When an O atom (bonded to 2 In and 1 Ga; to 2 In, 1 Ga and 1 Zn without the defect; 3.06 Å from the defect) at an O vacancy holding two H (charge +2; as one H on metal and a hydroxyl; the missing O was bonded to 2 In and 1 Ga; nearest metals Ga at 1.8 Å, In at 2.3 Å, In at 2.4 Å, Ga at 3.2 Å and In at 3.4 Å) in a-InGaZnO4 (low density, 5.24 g/cc) is calculated with LAK on r²SCAN geometries (remark: such values missed their lab check; a learned potential made the glass), the quadrupole coupling C_Q of ¹⁷O is 3.05 MHz.